formula, symmetry, case, functional, result
SnGeSe2, Pm, +1.5% uniaxial strain along [010], rev-vdW-DF2, volume 25.6 Å³ per atom
trigonal Ga3InP3Sb, "P3m1, no. 156", -, DFT-PBEsol, volume 23.4 Å³ per atom
hexagonal CoTiGe, "P-62m, no. 189", -, MACE-MPA-0 (machine-learned potential), shear modulus (Hill average) 71.13 GPa; Young's modulus (Hill average) 188.7 GPa; elastic constant C11 248.8 GPa; elastic constant C12 122.4 GPa; elastic constant C13 157.8 GPa; elastic constant C33 263.8 GPa
orthorhombic NbLu3O7, "Cmcm, no. 63", -, HLE16, hole mass (harmonic mean over directions) 2.544 m_e
rhombohedral NiFe3Nb2, "R-3m, no. 166", magnetic ordering: UUD, DFT-r2SCAN, net moment 0.30 μB per atom
orthorhombic CoIr2W, "Amm2, no. 38", -, BEEF-vdW, density of states within about 0.2 eV of the Fermi level 0.631 states/eV per atom; spin polarisation near the Fermi level 5.03 %; largest spin moment on one atom 0.882 μB
hexagonal CrNa6S4, "P63mc, no. 186", FM, DFT-r2SCAN, energy of formation -1.17 eV per atom
CaMg2Co6Ni3, R-3m, -, DFT-PBE, lattice constant a 4.822 Å; lattice constant c 24.13 Å
orthorhombic Sn2CoZr4Hf2, "Amm2, no. 38", -, WC, density of states within about 0.2 eV of the Fermi level 1.011 states/eV per atom
Fe8Rh3Mn2Ni3, Amm2, -, MACE-MPA-0 (machine-learned potential), volume 12.2 Å³ per atom
hexagonal CuZrSi, "P63/mmc, no. 194", -, SevenNet-0 (machine-learned potential), shear modulus (Hill average) 44.17 GPa; Young's modulus (Hill average) 118.5 GPa; elastic constant C11 190.6 GPa; elastic constant C12 98.16 GPa; elastic constant C13 100.6 GPa; elastic constant C33 147.7 GPa
Mg7CuO8, R-3m, at 10 GPa, DFT-r2SCAN, volume 8.8 Å³ per atom